MoSi2-type TaNi₂(110) slab, 11.2 Å film by WC => near-Fermi-level density of states (DOS, window half-width ≈ 0.2 eV) 0.579 states/eV per atom
titanium oxide (TiO₂) [P3₁21, trigonal], (101̄1) facet, 7.8 Å film by GGA-PBE => E_vac − E_CBM 4.46 eV [observed: TiO2 (rutile, P42/mnm): electron affinity 3.9 eV (approximate)]